Computed values

compound  symmetry  system  functional  remark  work function [eV]  experiment
Cu4Au  Immm  (010) face, film 5.3 angstroms in thickness  HSE06 hybrid DFT  doubtful  4.3  -
Ga2Ca3Ge2  Immm  (010) face, film 6.7 angstroms in thickness  DFT (PBEsol)  -  3.5  -
Au3Y2La3  -  (001)-cut slab, ca. 11 Å thick, in the ordered crystal's own setting, outermost Y sites occupied by Sc  DFT-LDA  -  3.1  -
GaCo2Ge2  P-3m1  (0001) face, film 9.4 angstroms in thickness  HSE06 hybrid DFT  doubtful  4.7  -
Sn2AgPd  -  (11-20)-cut slab, approximately 10 Å thick, with Bi on the outermost Sn sites  optB88-vdW  -  4.5  -
orthorhombic yttrium orthoferrite  -  (001) face, film 7.7 angstroms in thickness  DFT (PBEsol)  -  4.3  -
SnAu2In2  P2_1/m  (010) face, film 4.7 angstroms in thickness  HISS+SOC  -  4.4  -
CoUP2  P4/nmm  (100) face, film 7.3 angstroms in thickness  optB86b-vdW  -  4.1  -
In3PtBa  P4/nmm  (100) face, film 9.6 angstroms in thickness  vdW-DF3-opt1  -  3.7  -
Ag6Au2Sb  Immm  (010) face, film 4.3 angstroms in thickness  HSE06 hybrid DFT  doubtful  4.0  -
Rh4Ir  I4/m  (110) face, film 8.5 angstroms in thickness  EV93  -  4.0  -
In2Pd4Ti3  P-3m1  (10-10) face, film 3.8 angstroms in thickness  HSE06 hybrid DFT  -  3.9  -
hcp barium  P6_3/mmc  (0001) face, film 3.6 angstroms in thickness  MS-PBEl  doubtful  2.0  Ba (Im-3m): work function 2.48 eV (polycrystal, photoelectric)
MoNb3Ta  P-1  (010) face, film 10.3 angstroms in thickness  optB88-vdW  -  3.9  -
Pd2Nb  Immm  (010) face, film 11.7 angstroms in thickness  TASK  -  3.8  -
Ga2CuBa8  C2/m  (001) face, film 15.0 angstroms in thickness  vdW-DF3-opt2  -  2.5  -
Zn2Ca3Sr  P4mm  (110) face, film 10.5 angstroms in thickness  DFT (PBEsol)  -  2.9  -
WNb4Si3  I4/mcm  (101) face, film 11.2 angstroms in thickness  r2SCAN+SOC  -  4.0  -
Ni2Co  P-3m1  (0001) face, film 12.0 angstroms in thickness  PBEsol+SOC  -  5.0  -
In6Mg5Sr  -  (010)-cut slab, t_film ≈ 7 Å, surface ∥ parent {110}_tet  HSE06 hybrid DFT  -  3.8  -
Ta2Hf2S3Se5  Pm  nanosheet, N = 2 layers  rMS-RPBEl  doubtful  5.1  -
Hf2TiNbN4  R3m  (11-20) surface, 4.7 Å film  r2SCAN+D3(BJ)  -  3.4  -
Ge4C  R-3m  (11-20) face, film 5.6 angstroms in thickness  vdW-DF2  -  4.8  -
Mg3Ga  Pm-3m  (111) surface, 12.4 Å film  HSE06 hybrid DFT  -  3.8  -